Calculated properties

Within HSE06 hybrid DFT, Hf<sub>2</sub>GeN<sub>4</sub> (I-42d, #122) (remark: doubtful: it includes the strain energy of another functional's geometry) is found to have an excess enthalpy over a mechanical mixture of I-43d Hf<sub>3</sub>N<sub>4</sub> and I-43d Ge<sub>3</sub>N<sub>4</sub> of 46.40 meV/atom.
HfGe<sub>5</sub>N<sub>8</sub> (I-4, #82) was studied in r²SCAN+D3(BJ) (remark: doubtful: the cell and its end members may not have kept one structure), where its excess enthalpy over a mechanical mixture of I-43d Hf<sub>3</sub>N<sub>4</sub> and I-43d Ge<sub>3</sub>N<sub>4</sub> equals 85.04 meV/atom.